MgCr3S4 (No. 15) / r²SCAN / ρ: 3.78 g/cm3 / atomisation energy per atom: 4.03 eV per atom
alpha-GeTe / r²SCAN / ρ: 5.94 g/cm3 / atomisation energy per atom: 3.10 eV per atom [lab value: density = 6.14 g/cm³, cohesive energy = 589 kJ/mol, or 3.05 eV per atom (heats of formation)]